First-principles data

[DFT (PBEsol)] Ba₂MgAu₆Al intermetallic [R3̄m, No. 166], (112̄0) slab, 10.3 Å film: D(E) averaged from about 0.2 eV below to about 0.2 eV above EF = 0.413 states/eV per atom
[DFT (PBEsol)] ZrNbV4 [F-43m], Sc substituting for Zr, 1 in 4: D(E) averaged from about 0.4 eV below to about 0.4 eV above EF = 1.585 states/eV per atom
[SCAN+rVV10] In4Ga2Se5S [P3m1], neutral In vacancy (site 2 of 4), 36-atom cell, from the pure elements (remark: doubtful: it includes the strain energy of another functional's geometry): E_f = 2.6 eV
[r2SCAN meta-GGA] CuCd2InSe4 [Cm]: a = 15.67 Å, b = 4.220 Å, cell length c = 7.292 Å
[HISS] CsHO [Pnma], (110) surface, 9.2 Å film: electron affinity χ = 0.6 eV
[HSEsol] TaPt₆Ga intermetallic [P4/mmm, No. 123], Hf at the Ta position (Hf(Ta)), 1 in 4: D(E) averaged from about 0.4 eV below to about 0.4 eV above EF = 0.233 states/eV per atom
[r2SCAN+D3(BJ)-ATM] TiNb₁₀ intermetallic [C2/m, No. 12], (0 0 1) slab, 12.3 Å film: work function = 3.7 eV
[r2SCAN meta-GGA] NbPt2 [Immm], Na substituting for Nb, 1 in 9: a = 2.818 Å, b = 3.948 Å, cell length c = 8.543 Å, ⟨d⟩ from the doped site to its 12 NNs = 2.823 Å, volumetric strain based on volume per atom = 0.147 %
[DFT-LDA] RuPt₂CuAl₂ intermetallic [P4̄m2, No. 115], neutral Al vacancy (V(Al)) (site 2 of 2), 24-atom cell: D(E) averaged from about 0.4 eV below to about 0.4 eV above EF = 0.843 states/eV per atom
[HSE06 hybrid DFT] Rb, (001) thin film, about 11 Å thick, with Cs for the outermost Rb: calculated band gap Eg = 0.0 eV
[DFT-LDA] platinum telluride PtTe [P4₂/mmc, No. 131], (1 0 1) slab, 13.6 Å film (remark: doubtful): D(E) averaged from about 0.2 eV below to about 0.2 eV above EF = 0.111 states/eV per atom
[r2SCAN meta-GGA] TaMoSi [Ima2], (010) surface, 6.0 Å film: surface formation energy = 3.1 J/m2
[HSE06 hybrid DFT] Au₂PdSn intermetallic [I4̄m2, No. 119], Cd at the Pd position (Cd(Pd)), 1 in 8: energy of substitution = 0.6 eV
[HSE12] CaPdNi2 [R-3m], neutral Ca vacancy (6-fold site), 36-atom cell: D(E) averaged from about 0.4 eV below to about 0.4 eV above EF = 0.255 states/eV per atom, DOS spin polarization near EF = -18.92 %, net magnetic moment of the simulation cell (spin only) = 15.11 μ_B, highest spin magnetic moment among all atomic sites = 0.978 μ_B
[HISS] vanadium aluminum oxide VAl₄O₇ [Cmcm, No. 63], Ta at the vanadium position (Ta(V)), 1 in 4 (remark: doubtful): calculated largest Eg near the Fermi energy = 1.669 eV
[MS-B86bl] SrPt2GaGe [P4/nmm]: D(E) averaged from about 0.4 eV below to about 0.4 eV above EF = 0.540 states/eV per atom
[HSEsol] CaFAt [P4/nmm], sheet, 3 layers: electron affinity χ = 2.5 eV
[PET-OMat-S (machine-learned potential)] Ir4CuAl5 [P4/mmm], Fe substituting for Cu, 1 in 4: energy of substitution = -0.5 eV
[r2SCAN meta-GGA] V2Co3Pt [Cmmm]: D(E) averaged from about 0.4 eV below to about 0.4 eV above EF = 0.999 states/eV per atom
[PBEsol+D3] CsO3Br [R3m], (11-20) surface, 9.7 Å film (remark: doubtful: it includes the strain energy of another functional's geometry): surface formation energy = 0.4 J/m2
[revTPSS] Pt12GaPbAl2 [I4/mmm]: cell volume per atom = 15 Å3/atom
[MACE-MPA-0 (machine-learned potential)] BaCa₃Pd intermetallic [I4mm, No. 107], neutral Pd vacancy (V(Pd)), 25-atom cell, from the pure elements: E_f = 1.6 eV
[DFT-LDA] Ni4GeSi3 [Pmn21]: D(E) averaged from about 0.4 eV below to about 0.4 eV above EF = 0.299 states/eV per atom
[WC] UPt [Cmcm] (remark: doubtful: this method may have relaxed the cell to another structure than the given one): highest spin magnetic moment among all atomic sites = 0.753 μ_B